* La-Ga compound La₉Ga₄ (space group I4/m), (101) face, thickness t = 9.3 Å: HSE electronic density of states near the Fermi level (within about 0.2 eV) 0.856 states/eV per atom
* yttrium nickel germanide YNiGe₂ (space group Cmcm), (100) face, thickness t = 6.1 Å: GGA-PBEsol electronic density of states near the Fermi level (within about 0.2 eV) 0.917 states/eV per atom
* Hf-Zr-Ga compound HfZr₂Ga₂ (space group P4/mbm), (100) face, thickness t = 7.2 Å: GGA-PBEsol electronic density of states near the Fermi level (within about 0.2 eV) 1.398 states/eV per atom
* GaInAsSb (space group P4mm): HISS electronic density of states near the Fermi level (within about 0.2 eV) 0.302 states/eV per atom, mean Fermi speed 9.436 10⁵ m/s
* yttrium tantalum nitride YTaN₂ (space group Pnma), (010) face, thickness t = 4.8 Å: GGA-PBEsol electronic density of states near the Fermi level (within about 0.2 eV) 0.631 states/eV per atom
* Y-Rh-Sn compound YRh₂Sn (space group I4/mmm), (100) face, thickness t = 8.9 Å: r²SCAN+SOC electronic density of states near the Fermi level (within about 0.2 eV) 0.368 states/eV per atom
* Y-Hf-Ni compound YHfNi (space group P4/nmm), (101) face, thickness t = 14.6 Å: GGA-PBEsol electronic density of states near the Fermi level (within about 0.2 eV) 0.962 states/eV per atom
* Y2AgSe (space group Cmcm), (110) surface, 7.8 Å film: r²SCAN+SOC electronic density of states near the Fermi level (within about 0.2 eV) 0.794 states/eV per atom
* Ti-Zn-Ga compound TiZnGa (space group P6̄m2), (112̄0) face, thickness t = 4.2 Å: r²SCAN electronic density of states near the Fermi level (within about 0.2 eV) 1.179 states/eV per atom
* Hf-Ru-In compound Hf₅Ru₄In (space group P4/mmm), (101) face, thickness t = 9.4 Å: GGA-PBEsol electronic density of states near the Fermi level (within about 0.2 eV) 0.766 states/eV per atom
* Hf-Nb-Mo compound HfNb₆Mo₂ (space group C2/m), (100) face, thickness t = 9.8 Å: HSE electronic density of states near the Fermi level (within about 0.2 eV) 0.869 states/eV per atom
* uranium antimonide USb (space group Fm3̄m): r²SCAN electronic density of states near the Fermi level (within about 0.2 eV) 1.072 states/eV per atom, mean Fermi speed 1.460 10⁵ m/s, near-EF spin polarization 83.82 %, max. atomic spin moment ms 2.737 μB [expt.: ordered moment = 2.73 μB (for U)]